First-principles data

crystal; space group; system; method; E_f [eV/atom]; observed
β1-trinickel silicide; -; -; r2SCAN meta-GGA; -0.44; formation enthalpy -149 kJ/mol, or -0.386 eV/atom (298 K)
hexagonal V6PtHgBa10O24; P-6; -; r2SCAN+U; -2.83; -
rhombohedral ZrBeO3; R-3c; -; HSE06 hybrid DFT; -3.17; -
β-selenium dioxide; -; -; HSE06+D3; -0.65; SeO2 (tetragonal, P42/mbc): formation enthalpy -225.4 kJ/mol (298.15 K)
CsCuPTeSe2; P21/c; -; r2SCAN meta-GGA; -0.57; -
tetragonal Os4ReZr5; P4/mmm; spin-paired calculation; r2SCAN meta-GGA; -0.56; -
monoclinic CsB6As5; C2/m; -; HSE06 hybrid DFT; -0.28; -
orthorhombic Mg2CuSe6; Pnnm; -; r2SCAN+rVV10; -0.64; -
Zr3S4; Amm2; no spin; r2SCAN meta-GGA; -1.84; -
cubic Be2IrW; Fm-3m; -; SCAN; -0.13; -
Ge2SbAs3; P3m1; -; r2SCAN+rVV10; -0.01; -
cubic aluminum nitride; Fm-3m; -; r2SCANh; -1.49; AlN (P63mc): formation enthalpy -75 kcal/mol (298 K)
monoclinic Hf4PbSr3Ge4O20; C2; -; r2SCAN meta-GGA; -2.88; -
tetragonal Zn9NaSi2; I41/amd; -; r2SCAN meta-GGA; 0.06; -
monoclinic PdTl2As2Se5; C2/c; -; r2SCAN+rVV10; -0.25; -
orthorhombic magnesium indium oxide; Imma; -; r2SCAN meta-GGA; -2.14; -
tetragonal Sn2Cu2Li3Na; P-4m2; -; r2SCAN meta-GGA; -0.24; -
orthorhombic cobalt sulfarsenide; Pca21; -; r2SCAN+rVV10; -0.52; -
orthorhombic Ni2Bi4O9; Pna21; -; r2SCAN+U; -1.22; -
rhombohedral Rb2Mo3O12Te; R3; -; r2SCAN meta-GGA; -1.99; -
orthorhombic MgLiGe; Pnma; spin-paired calculation; r2SCAN meta-GGA; -0.27; -
Nb2O3F3; C2/c; -; r2SCAN meta-GGA; -3.14; -
triclinic Nb3MgO5; P-1; -; r2SCAN+U; -2.54; -
trigonal InNaSeS; P3m1; -; r2SCAN+rVV10; -1.04; -